Calculated properties

* BeHCl [Cmc2₁]: HSE06 calculated VBM–CBM gap 6.81 eV